{"compound": "bare Cu(100) surface", "system": "surface Cu atom (bonded to 8 Cu, and to Al of the adsorbate; level with the adsorbate-free surface's top heavy atom; one of 3 alike) beside the adsorbed product of the step AlMe3 → AlMe2* + Me*, coverage 0.99 per nm²", "method": "r2SCAN on r2SCAN+rVV10 geometries", "remark": "the product may have lower forms", "Bader atomic charge q(Cu) in the electronic ground state [e]": -0.27, "Q_Bader of Cu (final state, incl. core-hole charge) [e]": 0.19, "CLS_max − CLS_min for Cu 2p3/2 over like atoms (initial state) [eV]": 0.12}